Computed values

At the BEEF-vdW level, Hf2BiKO6 (R3, rhombohedral) shows a cell volume per atom of 14 Å3/atom.